Task: estimate the MACE-MPA-0 (machine-learned potential) result for GaIn$_3$As$_3$Sb (#38).
Answer: isotropic shear modulus μ (Hill approximation) 20.81 GPa, VRH-averaged elastic modulus E 54.68 GPa, VRH Poisson's ratio 0.314, Vickers hardness (empirical model) 3.142 GPa, polycrystalline longitudinal sound velocity 3.801 km/s and polycrystalline transverse sound velocity 1.980 km/s

Q: What does LDA give for Zn$_3$Mg$_3$S$_2$Se$_4$ (#156)?
A: The computed smallest direct gap is 1.744 eV.

Q: What does HSE06+D3 give for gamma-nitrogen (N) (remark: doubtful: two programs disagree under rVV10)?
A: The average volume per atom is 21 Å3/atom.

Task: estimate the r²SCAN result for W2RuPt2Si4 (P3m1).
Answer: density of states within about 0.2 eV of the Fermi energy 0.383 states/eV per atom, isotropic shear modulus μ (Hill approximation) 38.58 GPa, VRH-averaged elastic modulus E 108.6 GPa, elastic modulus C$_{11}$ 274.2 GPa, elastic modulus C$_{12}$ 169.5 GPa and elastic modulus C$_{13}$ 147.9 GPa

Task: estimate the r2SCAN+D3(BJ) result for TiZr$_2$S$_3$Se$_3$ (#146) (-1% [11$\bar{2}$0] uniaxial strain).
Answer: computed band-gap energy 0.4 eV

Task: estimate the GGA-PBEsol result for LaBaS$_2$Br (#129).
Answer: density of states within about 0.2 eV of the Fermi energy 0.222 states/eV per atom

Task: estimate the GGA-PBEsol result for RhPd4Zn5 (P4/mmm).
Answer: average volume per atom 14 Å3/atom

Q: What does GGA-PBEsol give for RhCoBaP$_2$ (#119)?
A: The density of states within about 0.2 eV of the Fermi energy is 0.772 states/eV per atom, the isotropic shear modulus μ (Hill approximation) is 54.22 GPa, the VRH-averaged elastic modulus E is 136.8 GPa, the elastic modulus C$_{11}$ is 178.0 GPa, the elastic modulus C$_{12}$ is 63.21 GPa and the elastic modulus C$_{13}$ is 64.03 GPa.

Task: estimate the r²SCAN result for Mg$_3$Au$_4$Zr$_2$ (#164).
Answer: average volume per atom 19 Å3/atom

Task: estimate the r²SCAN result for Ni2CrAl3O8 (R-3m).
Answer: average volume per atom 10 Å3/atom

In experiments on LiMnAs (LiMnP type, P4/nmm), the density is 4.02 g/cm³ (measured density).
Q: What does GGA-PBEsol give for LiMnAs (P4/nmm) (remark: not the ground state)?
A: The density is 5.674 g cm⁻³, the mean distance to the closest neighbouring atom is 2.396 angstrom, the cell parameter a is 3.427 angstrom, the lattice constant c is 6.817 angstrom and the mean distance d$_{avg}$ of the 12 nearest atoms from the Li site is 2.682 angstrom.

Q: What does PET-OMat-S (machine-learned potential) give for Al$_5$Ag$_4$Ni (#156) (-1% (0001) biaxial strain)?
A: The average volume per atom is 16 Å3/atom.

Q: What does LDA give for DyCd$_3$ (#225) (remark: not the ground state; doubtful: the run may have ended in a false, metastable or unconverged electronic or spin state)?
A: The density of states within about 0.2 eV of the Fermi energy is 4.286 states/eV per atom, the average Fermi velocity is 0.668 10⁵ m/s and the near-E$_F$ spin polarization is -94.67 %.

Task: estimate the vdW-DF-cx result for LaFBr$_2$ (#160) (keeping the LaFI$_2$ lattice).
Answer: computed band-gap energy 3.7 eV

Task: estimate the HSE result for PdNiBe$_2$O$_6$ (#146).
Answer: formation energy from the elements -1.3 eV/atom

Task: estimate the GGA-PBEsol result for Al$_4$Ag$_5$Mg (#123).
Answer: computed band-gap energy 0.0 eV

Task: estimate the LDA result for Mn2AgSnS4 (I-4).
Answer: density of states within about 0.2 eV of the Fermi energy 0.590 states/eV per atom and maximum local spin moment 4.135 μB

Task: estimate the r²SCAN result for Ga$_2$ZnCuIr$_4$ (#123).
Answer: density 15.92 g cm⁻³, mean distance to the closest neighbouring atom 2.596 angstrom, cell parameter a 4.247 angstrom, lattice constant c 5.998 angstrom and mean distance d$_{avg}$ of the 8 nearest atoms from the Ir site 2.600 angstrom

Task: estimate the LDA result for C10O10Re2 (C2/c).
Answer: computed band-gap energy 2.9 eV

Q: What does MACE-MPA-0 (machine-learned potential) give for Hf5Ga2Ge3 (R-3m)?
A: The formation energy from the elements is -0.4 eV/atom.

Q: What does GGA-PBEsol give for Ni$_3$Fe$_2$Mn$_2$ (#160) (at a pressure of 10 GPa)?
A: The computed band-gap energy is 0.0 eV.

Task: estimate the HSE result for Ag$_6$Ge$_2$O$_7$ (#4).
Answer: computed smallest direct gap 1.417 eV

Task: estimate the evGW0@r2SCAN result for SbInO$_3$ (#62) (+1.2% [010]/[001] shear strain).
Answer: computed band-gap energy 3.1 eV

Task: estimate the r²SCAN result for HfCoGa2 (Cmcm) (+2% biaxial strain in the (100) plane) (remark: doubtful).
Answer: E(ε) − E(0) 7.839 meV atom⁻¹